Calculations on the (11-21) surface plane of RuHfSi in P-62m, No. 189 (2 Si termination above 2 Hf) with r2SCAN yield a workfunction of 4.28 eV. With r2SCAN, we obtain for the (331) surface plane of pyrochlore V2Lu2O7 (2 O termination above O) a workfunction of 3.78 eV. Calculations on the (101) surface plane of TaY4N5 in I4, No. 79 (Y termination above N, Y, N and Ta) with r2SCAN yield a workfunction of 3.10 eV. With r2SCAN, we obtain for the (10-11) surface plane of Al3PdCa2 in P63/mmc, No. 194 (Ca termination above Ca and 2 Al) a workfunction of 2.20 eV.